First-principles data

At the HSE level, N_O-Va_In in bixbyite In2O3 (Ia-3) (ground-state structure at each charge state q) (remark: its two charges lie on unlike sites or axes; not checked against measurements) shows a transition level ε(+2/+4) measured from the VBM of 0.99 eV.
According to rev-vdW-DF2, free-standing hexagonal BN monolayer with one N atom replaced by CH3 (remark: the same atoms are lower as another defect; one charge is never the lowest in HSE06 (negative U); such values missed their lab check) has a transition level ε(0/+1) measured from the VBM of -1.09 eV, a charge-state transition energy E(+1/0) on the absolute vacuum scale of -7.07 eV, a transition level ε(-1/0) measured from the VBM of 5.54 eV and a charge-state transition energy E(0/-1) on the absolute vacuum scale of -0.43 eV.
According to DD-r2SCAN, the C_O defect in β-Ga2O3 (C2/m) (O site with Ga coordination number 3 and average bond distance 1.91 Å, supercell moment 1 μB for charge +3, 0 μB for charge +2, metastable atomic arrangement for charge +2) (remark: it has rearranged away from the named sites; one charge is never the lowest (negative U)) has a transition level ε(+2/+3) measured from the VBM of 3.35 eV and a transition level ε(+2/+3) measured down from the CBM of 2.19 eV.
At the HSE level, interstitial Ar in rhombohedral BaTiO3 (R3m) (remark: the carriers may be the host's own; a lower state may be missing; the guest may have taken a host atom's site; the host's gap is unsure; this method missed its lab check) shows a transition level ε(0/+2) measured from the VBM of 2.52 eV and a transition level ε(0/+2) measured down from the CBM of 1.77 eV.
At the HSE level, the Au_i defect in monoclinic HfO2 (P21/c) (ground-state structure at each charge state q) (remark: a doubtful state; not checked against measurements) shows a transition level ε(-1/+1) measured from the VBM of 3.83 eV, a dε(+1/-1)/dP, referenced to the VBM of 1 meV/GPa and a pressure dependence of the (+1/-1) level depth below EC, d(EC − ET)/dP of -1 meV/GPa.
At the HSE level, Ge_Al-H_i in alpha-Al2O3 (R-3c) (ground-state structure at each charge state q) (remark: not checked against measurements) shows a transition level ε(-1/0) measured from the VBM of 5.83 eV, a dε(0/-1)/dP, referenced to the VBM of 37 meV/GPa and a pressure dependence of the (0/-1) level depth below EC, d(EC − ET)/dP of 15 meV/GPa.
At the dielectric-dependent range-separated hybrid r2SCAN level, C on Cl's site in free-standing monolayer BiOCl (remark: the same atoms are lower as another defect; one charge is never the lowest in HSE06 (negative U); such values missed their lab check) shows a transition level ε(-1/0) measured from the VBM of 2.92 eV, a transition level ε(-1/0) measured down from the CBM of 2.02 eV and a charge-state transition energy E(0/-1) on the absolute vacuum scale of -5.89 eV.
According to HSE, P_N-P_N in GaN (ground-state structure at each charge state q) (remark: not checked against measurements) has a transition level ε(0/+2) measured from the VBM of 0.84 eV, a dε(+2/0)/dP, referenced to the VBM of 5 meV/GPa and a pressure dependence of the (+2/0) level depth below EC, d(EC − ET)/dP of 33 meV/GPa.
At the DD-RSH-CAM level, the Ti_i defect in GaP (remark: a lower state may be missing; less sure for a partly filled d or f shell; a charge may not be stable; this method missed its lab check) shows a transition level ε(+2/+3) measured from the VBM of 0.06 eV and a transition level ε(+2/+3) measured down from the CBM of 2.25 eV.
At the HSE06 on r2SCAN geometries level, an extra Zn atom in hydrogenated amorphous silicon carbide (SiC:H) with 42% H (ensemble mean over amorphous models, lowest-energy site in each) (remark: not checked against measurements; the glass is a bond-switching model; a charge between them is left out, as it didn't stay on the guest) shows a transition level ε(0/+2) measured from the VBM of 0.47 eV.
At the r2SCAN with HSE06 band edges + a polaron self-interaction correction level, the Mg_Al defect in zincblende AlP (remark: may be too deep; this method missed its lab check) shows a transition level ε(-1/0) measured from the VBM of 0.49 eV and a transition level ε(-1/0) measured down from the CBM of 1.79 eV.
At the DD-RSH-CAM level, Mg on Y's site in cubic Y2O3 (Ia-3) (on the 24d site with 6 O neighbours at a mean 2.28 Å) (remark: a charge may not be stable; the host's gap may be too wide; this method missed its lab check) shows a transition level ε(0/+1) measured from the VBM of 2.27 eV, a transition level ε(0/+1) measured down from the CBM of 4.81 eV, a transition level ε(-1/0) measured from the VBM of 2.29 eV and a transition level ε(-1/0) measured down from the CBM of 4.79 eV.